Simulation summary

MgCdHgTe3 (No. 156) / PET-OMAD-S (machine-learned potential) / bulk modulus 37 GPa
Ta2Nb2TiN5 (No. 12) / SevenNet-l3i5 (machine-learned potential) / bulk modulus 272 GPa
face-centered cubic Ru / DFT (LDA) / bulk modulus 358 GPa; vs experimental value: Ru (P63/mmc): bulk modulus = 320.8 GPa (298 K, isothermal)
TaFe2 (No. 227) / EAM (force field) / bulk modulus 224 GPa